HSE06 on r2SCAN geometries predicts that an O atom (bonded to 2 In and 1 Ga; 2.52 Å from the defect) at an O vacancy holding one H (charge -1; as H on metal; the missing O was bonded to 1 In and 2 Ga; nearest metals Ga at 1.6 Å, Ga at 1.6 Å, In at 2.3 Å, In at 3.4 Å and Ga at 3.6 Å) in non-crystalline In-Ga oxide of metal composition In:Ga = 1:1 (remark: such values missed their lab check; a learned potential made the glass; metals trap two of the electrons, and in HSE06 such forms are almost never as stable as charge +1) has a C_Q(¹⁷O) of 5.82 MHz.

BEEF-vdW on rev-vdW-DF2 geometries predicts that an ordered monolayer of C6H6O (R-OH → RO* + ½ H2, R = phenyl) on clean Ni(111) (2-molecule cell, 3.85 molecules/nm²) (remark: not checked against measurements) has a φ (uncoated substrate) of 5.27 eV.

HSE06 on r2SCAN+rVV10 geometries gives HfO2 in its antipolar Pbca polymorph with 12.5% of the cation sites occupied by Y, 3.12% O vacancies for compensation and a layered dopant arrangement filling adjacent cation planes in turn normal to the polar phase's c direction (no applied stress or strain, modeled with a Hf28Y4O62 cell) (remark: not checked against measurements) a calculated energy band gap (counting any defect levels) of 5.7 eV.

r2SCAN gives a Zn atom (bonded to 3 O; to 4 O without the defect; 3.11 Å from the defect) at an O vacancy holding one H (charge +1; as H on metal; the missing O was bonded to 1 In and 3 Zn; nearest metals In at 2.0 Å, Zn at 2.1 Å, Zn at 2.3 Å, Zn at 3.1 Å and Zn at 3.2 Å) in non-crystalline In-Zn oxide of metal composition In:Zn = 1:5 (remark: such values missed their lab check; a learned potential made the glass) a ⁶⁷Zn quadrupolar coupling constant C_Q of 54.7 MHz and an EFG tensor asymmetry of 0.31.

LAK on r2SCAN geometries predicts that a Ga atom (with a share of the trapped electrons; neighbours O at 1.82, 1.87 and 1.99 Å; nearest metal In at 2.71 Å; 1.54 Å from the defect) at an O vacancy (charge 0; the missing O was bonded to 2 In and 1 Ga; nearest metals Ga at 1.5 Å, In at 1.7 Å, In at 2.5 Å, Ga at 2.8 Å and Zn at 3.1 Å) in amorphous In-Ga-Zn-O (In:Ga:Zn = 2:3:1) (remark: such values missed their lab check; a learned potential made the glass) has a quadrupole interaction constant C_Q of the ⁷¹Ga nucleus of 22.3 MHz and an EFG tensor asymmetry of 0.12.

r2SCAN ΔSCF on r2SCAN+rVV10 geometries gives an F atom (bonded to Al of the surface; the lower in binding energy of 2 such; one of 2 alike) of reacted hexafluorobutadiene (split into 3 × F (on Al) and C4F3 (on Al and N)) on clean AlN(10-10) slab (adsorbed at an areal density of 1.08/nm²) (remark: not checked against measurements; other products may be lower) a core-level F 1s binding-energy shift (relative to F bonded to C in gaseous C4F6, a weighted mean over 6 such atoms) of -5.39 eV, an initial-state part of the F 1s shift (relative to F bonded to C in gaseous C4F6, a weighted mean over 6 such atoms) of -4.21 eV and a final-state (screening) part of the F 1s shift (relative to F bonded to C in gaseous C4F6, a weighted mean over 6 such atoms) of -1.18 eV.

RPBE predicts that isolated Mn(ads) at step B (triangular microfacet) of Ir(111) has an E(step foot) − E(terrace) of -0.601 eV.

PBEsol predicts that the band of the symmetric Si-C stretch of CH3 bonded to Si (one mode per cell) at the reacting site after the step O-H* + SiMe3(NMe2) → O-SiMe3* + HNMe2 on hydroxylated h-La2O3(0001) (10.0 OH nm⁻²) (A_cell = 1.2 nm²) (remark: not checked against measurements; one of several forms of this termination; the product may have lower forms) has an IR intensity per cell from the dynamic dipole normal to the surface of 0.4 km/mol.